Calculated properties

Q: What does DFT (r2SCAN) give for KPtO2 (Cmcm)?
A: The hole effective mass along c is 0.51 m_0.

Q: What does r2SCAN+U give for TlVCl2F (P4/mmm)?
A: The in-plane (ab) hole effective mass is 10 m_0 and the hole effective mass along c is 8.3 m_0.